Simulation summary

formula & theory & remark & activation energy from the adsorbed reactant [eV] \\
\hline
elementary step CH3C(CH)OH* + * → CH3C(CH)O* + H* on Ru(10-15) & optB88-vdW//rev-vdW-DF2 & the same calculation in rev-vdW-DF2 missed its lab check & 0.49 \\
elementary step CH2CCHC(CH2)O* + * → CH2C(O)CHCCH* + H* on Mo(110) & rev-vdW-DF2 & this method missed its lab check & 0.40 \\
CCHCO* → CHC* + CO* on Rh(211) & r2SCAN+rVV10//rev-vdW-DF2 & the same calculation in rev-vdW-DF2 missed its lab check; the slab's lower magnetic state isn't used & 0.41 \\